DFT results

According to rev-vdW-DF2//r2SCAN+rVV10, the reaction O-[C4H12NSi]* + MoCl5 → O-MoCl4* + [C4H12NSi]Cl at a full inhibitor layer of bis(dimethylamino)dimethylsilane (bound by SiMe2(NMe2)2 + H* → SiC4H12N* + C2H7N; 2.1 per nm²) on amorphous SiO2 with 4.1 OH/nm² (A = 1.45 nm² per cell) (remark: not checked against measurements; one patch of a glass that a learned potential made; the slab has a lower form) has an apparent barrier (transition state vs. separated reactants) of 1.82 eV, an activation barrier from the adsorbed state of 2.67 eV, a final-state energy with products adsorbed, relative to reactants at infinite separation of 0.23 eV and an energy of the separated products relative to the separated reactants of 0.51 eV.
At the rev-vdW-DF2//r2SCAN+rVV10 level, the removal of one surface atom as GeF4(g) on Si0.5Ge0.5(100)-(2×1), with one H on each dimer atom, after adsorbing 4.9 HF per nm² (1.23 nm² cell) (remark: not checked against measurements; a rebuilt layer, which a real surface needn't reach; an upper bound; one random arrangement of the alloy) shows an E_removal (easiest site found, any ligands from the surface) of 4.78 eV.
According to detailed balance with unit sticking on optB88-vdW//rev-vdW-DF2, Al(CH3)2Cl adsorbed on Al-terminated Al3Ta(110) (remark: the same calculation in rev-vdW-DF2 missed its lab check on binding energies) has a log10(kd/s⁻¹) for desorption at 200 °C of 3.0, a log10(kd/s⁻¹) for desorption at 300 °C of 5.5 and a log10(kd/s⁻¹) for desorption at 400 °C of 7.3.
According to DFT (r2SCAN), the H_i-Mg_Zr associate in monoclinic zirconium oxide (most favourable atomic arrangement for each defect charge) (remark: not checked against measurements) has a P_min (q = -1, EF at VBM), lowest principal value of the elastic dipole tensor Pij (P > 0 for expansion) of -3.5 eV, an intermediate principal value of the force dipole tensor (elastic dipole, positive for dilation of the crystal) in the -1 charge state, EF at the valence band top of -0.5 eV and an elastic dipole tensor, max. principal value (q = -1, EF at VBM, > 0 for expansion) of 4.7 eV.
At the r2SCAN ΔSCF on r2SCAN+rVV10 geometries level, a surface Si atom (bonded to 3 Si, and to N of the adsorbate; 0.4 Å below the adsorbate-free surface's top heavy atom; one of 2 alike) beside intact adsorbed ZrCp(NMe2)3 on p(2×2) asymmetric-dimer reconstruction of clean Si(100) (surface coverage 0.85 nm⁻²) (remark: its lab check passed, but had no case like this; partly dissociated, with a bond stretched by over 18%) shows a Si 2p3/2 binding energy (referenced to the vacuum level of the adsorbate-free surface, calibrated to one measured line) of 104.71 eV, a Si 2p3/2 CLS relative to the substrate component of 0.47 eV, a ΔBE_initial(Si 2p3/2) vs. substrate peak of 0.32 eV and a relaxation contribution to the Si 2p3/2 chemical shift with respect to the substrate peak of 0.15 eV.
According to RPBE//rev-vdW-DF2, the H-transfer step from adsorbed HCHO to the Ru(0001) surface, HCHO* → HCO* + H* (remark: not checked against measurements) has a reaction energy for separately adsorbed reactants and products of -0.37 eV.
At the vdW-DF2 level, TiBr4 adsorbed on bare TiN(100) (coverage 0.86 per nm², intact) (remark: the same calculation in r2SCAN+rVV10 missed its lab check) shows an adsorption energy (negative if bound) of -3.08 eV.
According to LAK on r2SCAN geometries, an O atom (bonded to 1 Ga and 2 Zn; 2.96 Å from the defect) at an O vacancy holding two H (charge +2; as one H on metal and a hydroxyl; the missing O was bonded to 2 Ga and 1 Zn; nearest metals Ga at 1.8 Å, Zn at 2.0 Å, Ga at 2.7 Å, Zn at 3.1 Å and Zn at 3.6 Å) in low-density a-InGaZnO4 (ρ = 5.24 g/cm³) (remark: such values missed their lab check; a learned potential made the glass; the sign means little, as η is near 1) has a ¹⁷O quadrupole coupling constant (C_Q) of -4.32 MHz.
At the RPBE level, nickel monosilicide (Pmmn) (axes labelled so that a is shorter than b) (remark: not checked against measurements) shows a ρ₀λ product along a (constant mean free path approximation) of 13.9 ×10⁻¹⁶ Ω m², a resistivity–mean free path product for transport along b, constant-λ approximation of 15.4 ×10⁻¹⁶ Ω m², a ρλ along the c axis at constant λ of 10.7 ×10⁻¹⁶ Ω m² and a direction-averaged ρ₀λ product (constant mean free path approximation) of 13.0 ×10⁻¹⁶ Ω m².
According to hybrid DFT (HSE06), w-Al0.67Sc0.33N:Lu with Lu at 2.08% of cation sites (0 GPa, Al31Sc16LuN48 quasirandom supercell, single configuration, one polar domain) (remark: the same calculation in r2SCAN+rVV10 missed its lab check) has a piezoelectric charge coefficient (d33) of 24.2 pm/V, a piezoelectric charge coefficient (d31) of -8.7 pm/V, a piezoelectric charge coefficient (d15) of -2.2 pm/V and a substrate-clamped piezoelectric response d33,f along c of 12.66 pm/V.
At the PBEsol + Boltzmann transport level, CsCl-type RuAl with a smooth, uncontaminated (211) surface ((1×1) surface cell) (remark: the same calculation in r2SCAN missed its lab check on pure metals) shows a diffuse scattering fraction 1 - p (0 for specular scattering) of 0.783, a dρ/d(1/t) per surface in the thick-film limit, averaged over transport directions of 8.53 μΩ cm nm, a (ρ_film − ρ0)·t/2 for a thick film with two identical surfaces, j ∥ [01-1] of 7.56 μΩ cm nm, a (ρ_film − ρ0)·t/2 for a thick film with two identical surfaces, j ∥ [1-1-1] of 9.50 μΩ cm nm, a 1 - p, unrelaxed (0 for a specular surface) of 0.809 and a slope of film resistivity versus inverse thickness per surface, thick-film limit, if surface scattering were fully diffuse of 10.89 μΩ cm nm.
At the r2SCAN+rVV10 level, a free-standing HfO2 slab (parent phase: monoclinic P21/c, orientation: (010), cation layers: 8) (nothing adsorbed on either face) (remark: not checked against measurements) shows a d_1,2 (cation layers numbered from the surface, mean of both surfaces) of 2.381 Å, a d_2,3 (cation layers numbered from the surface, mean of both surfaces) of 2.634 Å, a d_3,4 (cation layers numbered from the surface, mean of both surfaces) of 2.579 Å and a d_4,5 (cation layers numbered from the surface, mean of both surfaces) of 2.602 Å.
At the HISS level, the As_N defect in beta-silicon nitride (N site, CN = 3 (Si), d_avg = 1.74 Å, M = 0 μB (q = 0), 1 μB (q = -1)) (remark: one charge is never the lowest (negative U); such values missed their lab check) shows a ΔE_rel at q = 0, initial geometry q = -1 of 2.01 eV, an electron–phonon coupling strength (Huang–Rhys factor) in charge state 0, from the geometry of charge state -1 of 40, an effective phonon energy ħΩ in charge state 0, along the 0/-1 configuration coordinate of 47 meV, an effective phonon energy ħΩ in charge state -1, along the 0/-1 configuration coordinate of 48 meV and a 0 K emission peak width (FWHM) for capture of a VBM hole by the -1 charge state of 0.78 eV.
At the transition-state theory on HSE06-D3(BJ)//r2SCAN+rVV10 level, the reaction MoCl5 → MoCl4* + Cl* at a full inhibitor layer of aniline (bound by aniline + OH* → C6H6N* + H2O; 3.6 per nm²) on OH-terminated wz-CoO(0001), 5.7 bridge-bonded OH per nm², a model for cobalt's native oxide (1.40 nm² surface unit cell, gas-phase pressure of 10 Pa) (remark: not checked against measurements; from a constrained structure, not a true saddle; its electronic state is in doubt; other bonds change too; the adsorbed precursor is ionized, so this holds only at about one per cell; the product can fall back, so it assumes a further step that takes 1 s; the rate leaves out the wait in a deeper state, so may be far too fast; the top may be a constrained point on the way into the layer; with estimated vibrations) shows a log10 of the net rate per site in s⁻¹ at 250 °C, for this reaction in the absence of competing ones of 4.1, a log10 of the net rate per site in s⁻¹ at 400 °C, for this reaction in the absence of competing ones of 4.1 and a log10 of the net rate per site in s⁻¹ at 550 °C, for this reaction in the absence of competing ones of 4.0.
At the r2SCAN + T-matrix and Boltzmann transport level, the Ga_C defect in 4H-silicon carbide (P63mc) (4H, hexagonal carbon site, -1 charge state, defect density 1e20 cm⁻³, electron-phonon scattering neglected, isotropic average) (remark: this method missed its lab check on dopants that give free carriers; the defect's scattering is probably a little low) shows a κ_lat(200 K) of 290 W m⁻¹ K⁻¹, a κ_lat(400 K) of 129 W m⁻¹ K⁻¹ and a κ_lat(600 K) of 88.4 W m⁻¹ K⁻¹.
According to hybrid DFT (HSE06), a dangling bond of Ge3≡Ge• type near the Ge(001)/SiO2 interface (at a depth of 0.7 Å in the Ge from interface 1) (remark: one site in one model; one charge is only metastable; this method failed its lab check on Si and SiC) has a +1/0 CTL with respect to the VBM of Ge of -0.43 eV and a 0/-1 CTL with respect to the VBM of Ge of -0.04 eV.